{"compound": "LiCdAl3Sb4", "space_group": "P-42m, #111", "method": "r2SCAN+rVV10", "net moment [μB per atom]": 0.00}
{"compound": "KBeBAs2", "space_group": "I-4m2", "method": "r2SCAN+rVV10", "net moment [μB per atom]": 0.00}
{"compound": "Sc5MgOs4", "space_group": "R-3m, #166", "method": "r²SCAN", "net moment [μB per atom]": 0.00}
{"compound": "AcNiGe2Si", "space_group": "I4mm, #107", "method": "r²SCAN", "net moment [μB per atom]": 0.00}
{"compound": "Sr3Ca2YAlSn5O18", "space_group": "P21/m, #11", "method": "HSE06", "net moment [μB per atom]": 0.00}
{"compound": "Cs2Hg2ZnSnSb4", "space_group": "C222, #21", "method": "HSE06", "net moment [μB per atom]": 0.00}
{"compound": "ZnMnSe2", "space_group": "I-42d, #122", "method": "r²SCAN", "net moment [μB per atom]": 0.00}
{"compound": "ScTiH3", "space_group": "P4/nmm, #129", "method": "r²SCAN", "remark": "the magnetic order is undecided", "net moment [μB per atom]": 0.00}
{"compound": "Cu2HgSnTe4", "space_group": "I-4, #82", "method": "r2SCAN+rVV10", "net moment [μB per atom]": 0.00}
{"compound": "CaMoO4", "space_group": "I41/amd", "method": "HSE06", "net moment [μB per atom]": 0.00}
{"compound": "Pt3Se4", "space_group": "R-3m, #166", "method": "vdW-DF-cx", "net moment [μB per atom]": 0.00}
{"compound": "Pd3BiTe", "space_group": "R3", "method": "r²SCAN", "net moment [μB per atom]": 0.00}